First-principles data

According to TM, Al₂Fe₂₅ [No. 166] (distant dopant pair) (remark: doubtful: it includes the strain energy of another functional's geometry) has an energy change ΔE on forming the pair from isolated defects of 1.971 eV.
At the r2SCAN-L level, Nb5AsTe2 [Cm] (close pair) (remark: doubtful: it includes the strain energy of another functional's geometry) shows an energy change ΔE on forming the pair from isolated defects of -0.283 eV.
According to r2SCAN+D3(BJ)-ATM, Ga6Al3As5TeSb3 [Cm] (close pair) (remark: doubtful: the cells may differ in a second way, such as a distortion that only some of them made, so their differences needn't come from the stated change) has an energy change ΔE on forming the pair from isolated defects of 0.233 eV.
According to PET-OMat-S (machine-learned potential), Y₃Cu₉ZnGa₅ [No. 15] (distant dopant pair) has an energy change ΔE on forming the pair from isolated defects of -0.013 eV.
According to GGA-PBEsol, Cd25Fe2S27 [Imm2] (close pair) (remark: doubtful) has an energy change ΔE on forming the pair from isolated defects of 0.097 eV.
At the GGA-PBEsol level, In4Al4S7I [P1] (close pair) (remark: doubtful) shows an energy change ΔE on forming the pair from isolated defects of 0.404 eV.
According to CHGNet 0.3.0 (machine-learned potential), Ag10Au2AlSn3 [Pmm2] (close pair) has an energy change ΔE on forming the pair from isolated defects of 0.106 eV.
At the GFN1-xTB (tight binding) level, CaPb₇Se₈ [No. 42] (short dopant–dopant distance) (remark: doubtful: the cells may differ in a second way, such as a distortion that only some of them made, so their differences needn't come from the stated change) shows an energy change ΔE on forming the pair from isolated defects of -0.082 eV.
According to LDA, Cu₄Hg₂Sn₂Te₇I [No. 1] (short dopant–dopant distance) (remark: doubtful: it includes the strain energy of another functional's geometry) has an energy change ΔE on forming the pair from isolated defects of -0.058 eV.
According to TM, Bi₃Sb₃O₃AsS₅ [No. 8] (distant dopant pair) (remark: doubtful: it includes the strain energy of another functional's geometry) has an energy change ΔE on forming the pair from isolated defects of 1.033 eV.
At the r²SCAN level, Pd₈TaIn₇ [No. 107] (short dopant–dopant distance) (remark: doubtful) shows an energy change ΔE on forming the pair from isolated defects of -0.254 eV.
According to LDA, W₄SiSe₇ [No. 187] (short dopant–dopant distance) (remark: doubtful: it includes the strain energy of another functional's geometry) has an energy change ΔE on forming the pair from isolated defects of -0.619 eV.
According to r²SCAN, Bi₆O₃GeS₅ [No. 8] (distant dopant pair) (remark: doubtful: it includes the strain energy of another functional's geometry) has an energy change ΔE on forming the pair from isolated defects of -0.872 eV.
At the HSE level, Pt₄Ag₂Se₇S [No. 5] (distant dopant pair) (remark: doubtful: it includes the strain energy of another functional's geometry) shows an energy change ΔE on forming the pair from isolated defects of 0.044 eV.
At the r²SCAN level, Na₈SbSe₇ [No. 8] (middle pair) (remark: doubtful) shows an energy change ΔE on forming the pair from isolated defects of -0.702 eV.
At the r2SCAN+D3(BJ)+SOC level, K₄Y₂Sb₂Se₇I [No. 8] (distant dopant pair) (remark: doubtful: it includes the strain energy of another functional's geometry) shows an energy change ΔE on forming the pair from isolated defects of -0.620 eV.